Computed values

a-SiO2 with 4.1 F/nm², reaction F* + Hf(MeCp)2Me(OMe) → OMe* + Hf(MeCp)2MeF (Hf(MeCp)2Me(OMe) = methoxo(methyl)bis(methylcyclopentadienyl)hafnium), 1.45 nm² periodic slab, gas held at 10 Pa
functional: transition-state theory on ωB97M-V//r2SCAN+rVV10
remark: not checked against measurements; one patch of a glass that a learned potential made; the slab has a lower form
log10 of the first-order rate constant for desorption of the gaseous product in s⁻¹ at 250 °C: 12.5